First-principles data

MgZnSe2 [R3m] was studied in GGA-PBEsol, where its electron effective mass equals 0.13 electron masses.
Ge2SeTe [Pmn21] was studied in GW (G0W0 from HSE06), where its theoretical band gap equals 0.79 eV.
Within MS1, Ca2Co2SiN [Immm] (-1.5% biaxial strain in the (010) plane, other dimensions held) is found to have a density of states within about 0.2 eV of the Fermi level of 0.466 states/eV per atom.
Within CHGNet 0.3.0 (machine-learned potential), high-pressure clinoenstatite (MgSiO3) (+1.8% shear strain between [001] and [010]) is found to have an energy relative to the unstrained cell of 0.761 meV/atom and a shear stress of 1.319 GPa.